- cubic cadmium monosulfide (space group F-43m, no. 216): PBE+D3(BJ) E − E<sub>WZ</sub> 1.02 meV/atom
- cubic aluminium nitride (space group F-43m, no. 216): r2SCAN+D3(BJ) E − E<sub>WZ</sub> 24.86 meV/atom
- InN (space group P63/mmc): GFN1-xTB (tight binding) E − E<sub>WZ</sub> 362.1 meV/atom
- ZnTe (space group R3m): LDA (remark: doubtful: it includes the strain energy of another functional's geometry) E − E<sub>WZ</sub> -4.29 meV/atom
- WC-type niobium(III) nitride (space group P-6m2, no. 187): GGA-PBEsol (remark: doubtful: it includes the strain energy of another functional's geometry) E − E<sub>WZ</sub> -447.6 meV/atom
- zinc-blende GaP (space group F-43m): GGA-PBEsol E − E<sub>WZ</sub> -8.95 meV/atom
- GaN (gallium mononitride) (space group P6<sub>3</sub>/mmc, no. 194), starting model isostructural with NiAs: GFN1-xTB (tight binding) E − E<sub>WZ</sub> 429.7 meV/atom
- CdTe (space group P3m1): PET-OMat-S (machine-learned potential) (remark: doubtful: it includes the strain energy of another functional's geometry) E − E<sub>WZ</sub> 261.6 meV/atom